First-principles data

Calculations on the (010) surface of Ir5RhAl6 (space group Cmmm) (6.3 Å film) with r2SCAN yield a work function of 5.04 eV.